DFT results

Ni2SiTa3 (#227), crystal structure from r2SCAN; HSE; average Fermi velocity: 1.64 ×10⁵ m/s
Ba3Hg10In (Immm), r2SCAN structure, axes a < b < c; r²SCAN+SOC; average Fermi velocity: 4.15 ×10⁵ m/s
LuPd2Si (#62), r2SCAN-optimized geometry, lattice parameters a > b > c; GGA-PBEsol; average Fermi velocity: 3.86 ×10⁵ m/s
Fe2P-type GePt2 (#189), crystal structure from r2SCAN; LAK; average Fermi velocity: 7.87 ×10⁵ m/s
D022 NbNi3, crystal structure from r2SCAN; r²SCAN; average Fermi velocity: 4.91 ×10⁵ m/s
C4OsSc3 (#71), relaxed using the r2SCAN functional, a the shortest axis and c the longest; r²SCAN; average Fermi velocity: 4.61 ×10⁵ m/s
HfSb2 (P4/nmm), r2SCAN structure; LAK; average Fermi velocity: 7.21 ×10⁵ m/s
Hf5Sn3 (#193), crystal structure from r2SCAN; HSE; average Fermi velocity: 4.50 ×10⁵ m/s
RbGa7 (R-3m), r2SCAN structure; r²SCAN+SOC; average Fermi velocity: 6.22 ×10⁵ m/s
B33 PtZr, r²SCAN geometry, a < c < b setting; HSE (remark: the lattice has imaginary phonons at 295 K in one or more functionals); average Fermi velocity: 6.44 ×10⁵ m/s
CuLaSi (#194), crystal structure from r2SCAN; r²SCAN+SOC; average Fermi velocity: 4.42 ×10⁵ m/s
L12 Pt3Zr (#221), crystal structure from r2SCAN; r²SCAN; average Fermi velocity: 6.93 ×10⁵ m/s